DFT results

At the PET-MAD, in a cluster expansion on structures that the potential relaxed and DFT didn't level, Ag5MgBeAl5Te12 [C2, #5] (pair: Be Mg) shows an E_ord (MLIP-CE) of -4 meV per atom.